AgAu₄AlSn₂ (Pmm2)
functional: SG4
average DOS within approximately ±0.2 eV of the Fermi level: 0.316 states/eV per atom

Mg₂Ir₄InGe₃ (P-4m2)
functional: HSEsol
volume: 17 Å^3/atom

CdSnO₃ (R3c), 100% unlike-species pairs, R3 ordering
functional: r2SCAN
theoretical density: 7.481 g/cm3
mean nearest-neighbor separation: 2.081 Å
experiment: CdSnO3 (perovskite type, Pnma): density 7.615 g/cm³ (X-ray cell volume)

In₄Al₂N₅P (P3m1)
functional: HSE12
average DOS within approximately ±0.4 eV of the Fermi level: 0.039 states/eV per atom